We ran HSE06@PBE on the (001) surface of K2NiF4-type Ba2ZrO4 (film 13.4 angstroms in thickness) and found that its calculated band gap is 4.17 eV.